Calculated properties

Within r2SCAN+rVV10, SnO₂ (P2₁/c, monoclinic) is found to have an E_form of -1.94 eV atom⁻¹. Experimentally, SnO2 (P42/mnm) has a formation enthalpy of -1.995 eV/atom (298 K).

β-Ca₃N₂ was studied in DFT (r2SCAN), where its E_form equals -0.94 eV atom⁻¹. When Ca3N2 (hexagonal) is measured, the formation enthalpy is -432 kJ/mol.

Within DFT (r2SCAN), KHfO3 (Pm-3m) is found to have an E_form of -2.69 eV atom⁻¹.

Nb3Ir5 (I4/mmm) was studied in DFT (r2SCAN), where its E_form equals -0.61 eV atom⁻¹.

Within r2SCANh, Mg₁₆TcAs₇N₂₄ (Pm, monoclinic) is found to have an E_form of -0.60 eV atom⁻¹.

Within r2SCAN+rVV10, K2Zn21Se22 (Pm) is found to have an E_form of -0.85 eV atom⁻¹.

Within r2SCAN+rVV10, Ti₆Re₂Os₃Hg₅ (P4̄m2, tetragonal) is found to have an E_form of -0.42 eV atom⁻¹.

Within HSEsol, BiCu₁₆Hg₇InSi₇Te₃₂ (P4̄2m, tetragonal) is found to have an E_form of -0.21 eV atom⁻¹.

Within DFT (r2SCAN), SiP (R3m, rhombohedral) is found to have an E_form of -0.18 eV atom⁻¹. When SiP (Cmc21) is measured, the formation enthalpy is -61.9 kJ/mol, or -0.321 eV/atom (298 K).

HfTaOsSn (P4/nmm, tetragonal) was studied in DFT (r2SCAN), where its E_form equals -0.32 eV atom⁻¹.

Within DFT (r2SCAN), La₃GeN (Pm3̄m, cubic) is found to have an E_form of -1.04 eV atom⁻¹.

Mg₂Cd₁₅Al₂Si₆O₃₂ (P1̄, triclinic) was studied in DFT (r2SCAN), where its E_form equals -2.12 eV atom⁻¹.

HfZnAlGe (Pmmm, orthorhombic) was studied in DFT (r2SCAN), where its E_form equals -0.29 eV atom⁻¹.

ordered In₀.₅Ga₀.₅As (F4̄3m, cubic) was studied in r2SCAN+rVV10, where its E_form equals -0.36 eV atom⁻¹.

Within r2SCAN+U, GdCuMg2Mo6O16 (P3m1) is found to have an E_form of -2.18 eV atom⁻¹.

HoIrSb (Pnma, orthorhombic) was studied in DFT (r2SCAN), where its E_form equals -1.02 eV atom⁻¹.

W₂OsGa (P4/nmm, tetragonal) was studied in DFT (r2SCAN), where its E_form equals 0.03 eV atom⁻¹.

Within r2SCAN+rVV10, Ga₃₇As₃₄ (P3m1, trigonal) is found to have an E_form of -0.35 eV atom⁻¹.

K₂UW₂O₁₀ (Pnma, orthorhombic) was studied in DFT (r2SCAN), where its E_form equals -2.65 eV atom⁻¹.

Within HSEsol, Cs20As4PoS15F8 (Cm) is found to have an E_form of -1.52 eV atom⁻¹.

Within HSEsol, Mg₁₅AlTe₈Se₈ (Cm, monoclinic) is found to have an E_form of -1.12 eV atom⁻¹.

LiLa2LuSi2O8F2 (P21) was studied in PBE0, where its E_form equals -3.42 eV atom⁻¹.

Cu6TaO8 (I422) was studied in DFT (r2SCAN), where its E_form equals -1.16 eV atom⁻¹.

Mn₂Co₃Sb₂ (R3m, rhombohedral) was studied in DFT (r2SCAN), where its E_form equals -0.15 eV atom⁻¹.

Within DFT (r2SCAN), Hf₂RuPb₂ (I4/mmm, tetragonal) is found to have an E_form of -0.24 eV atom⁻¹.

Cs₂Cu₄Te₃S₁₂ (R3, rhombohedral) was studied in r2SCAN+rVV10, where its E_form equals -0.24 eV atom⁻¹.

Within r2SCAN+U, CaBi₂O₄ (C2/m, monoclinic) is found to have an E_form of -1.93 eV atom⁻¹.

Within DFT (r2SCAN), CoCu6Sn6Sb2 (P-3m1) is found to have an E_form of 0.06 eV atom⁻¹.

Hf₆Pb₃C₄ (P6̄m2, hexagonal) was studied in DFT (r2SCAN), where its E_form equals -0.78 eV atom⁻¹.

Within r2SCAN+rVV10, Hg₂Mo₃I₈ (P1̄, triclinic) is found to have an E_form of -0.37 eV atom⁻¹.

Ga₂Cr₇Te₁₆ (R3̄m, rhombohedral) was studied in r2SCAN+D4, where its E_form equals -0.34 eV atom⁻¹.

Within DFT (r2SCAN), Ag5CuV2O8 (P1) is found to have an E_form of -1.29 eV atom⁻¹.